* hexagonal lanthanum(III) oxide [P-3m1], Si–N defect pair ($\mathrm{Si_{La}}$–$\mathrm{N_{O}}$), charge 0, at a 4-fold site of O, C1 but nearly Cs symmetry, local vibrational mode: the 4th highest of 5, mainly a stretch of O-Si: r2SCAN meta-GGA (remark: its lab check passed, but had no case like this) harmonic wavenumber ν̃ 712 cm⁻¹, ω$_{harm}$ (defect ²⁸Si → ³⁰Si) 702 cm⁻¹, harmonic frequency ω with nitrogen-15 substituted for the defect's nitrogen-14 atom 711 cm⁻¹, harmonic frequency ω with an O atom 1.70 Å away from the defect's Si labeled as ¹⁸O instead of ¹⁶O 693 cm⁻¹
* Y$_{2}$O$_{3}$(111) (bixbyite, hydroxylated, 3.1 bridging OH/nm²), band of the bend of OH bonded to three Y (the lower in wavenumber of 2 such; one mode per cell) at the reacting site before the step O-H* + SiMe3(NMe2) → O-SiMe3* + HNMe2, 1.9 nm² per periodic cell: GGA-PBEsol (remark: such values missed their lab check in r2SCAN+rVV10) band position (harmonic approximation) 464 cm⁻¹
* α-cristobalite SiO$_{2}$(101) with a single-silanol density of 4.9 nm⁻², band of the bend of OH bonded to Hf and Si (one mode per cell) at the reacting site after the step O-Hf(NEtMe)(OH)2* + H2O → O-Hf(OH)3* + HNEtMe (earlier: Hf(NEtMe)4 binds at O-H and loses NEtMe as HNEtMe, then H2O replaces the grafted group's NEtMe with OH, releasing HNEtMe (twice)), 1.6 nm² per periodic cell: r2SCAN+rVV10 (remark: such values missed their lab check in r2SCAN+rVV10; the product may have lower forms) band position (harmonic approximation) 1009 cm⁻¹
* bare (0001)-oriented Ru, band of the umbrella of CH3 bonded to Ru and Si (2 modes per cell) at the reacting site after the step SiHMe3 → SiMe3* + H*, 1.0 nm² per periodic cell: r2SCAN+rVV10 (remark: such values missed their lab check in r2SCAN+rVV10; the product may have lower forms) harmonic band position averaged over modes with intensities as weights 1304 cm⁻¹, harmonic frequency of the deuterated isotopologue (D replacing H) 991 cm⁻¹
* hydroxylated monoclinic HfO$_{2}$(-111) slab carrying 2.3 bridging and 2.3 terminal OH groups per square nanometer, band of the Hf-O stretch of OH bonded to Hf (one mode per cell) at the reacting site before the step O-H* + TiCl4 → O-TiCl3* + HCl, 1.3 nm² per periodic cell: r2SCAN+rVV10 (remark: such values missed their lab check in r2SCAN+rVV10; less sure, as it couples to atoms that were held) band position (harmonic approximation) 540 cm⁻¹
* β-Si$_{3}$N$_{4}$(0001) with 6.0 NH$_{2}$/nm² and 6.0 NH/nm², band of the bend of NH bonded to two Si (mixed with the torsion of NH2 bonded to Si; the 3rd highest in wavenumber of 3 such; one mode per cell) at the reacting site before the step N-HfCl3* + NH3 → N-HfCl2(NH2)* + HCl (earlier: HfCl4 binds at N-H and loses Cl as HCl), 1.5 nm² per periodic cell: r2SCAN+rVV10 (remark: such values missed their lab check in r2SCAN+rVV10) band position (harmonic approximation) 692 cm⁻¹, harmonic frequency of the deuterated isotopologue (D replacing H) 492 cm⁻¹
* 4H-silicon carbide, C–Ti defect pair ($\mathrm{C_{i}}$–$\mathrm{Ti_{Si}}$), 4H polytype, charge -1, Cs symmetry, local vibrational mode: the 3rd highest of 3, mostly of atoms other than the defect's C, in a phonon gap: RPBE at r2SCAN's lattice (remark: its lab check passed, but had no case like this) harmonic wavenumber ν̃ 661 cm⁻¹
* bare GaN(10-10), band of the skeletal bend at N bonded to two C and Ga (mixed with the Ga-N stretch of N bonded to two C and Ga; skeletal bend at Ga bonded to four N; one mode per cell) at the reacting site after the step SiMe3(NMe2) → SiMe3* + NMe2*, 1.0 nm² cell: r2SCAN+rVV10 (remark: the product may have lower forms) band position (harmonic approximation) 360 cm⁻¹, harmonic frequency of the deuterated isotopologue (D replacing H) 314 cm⁻¹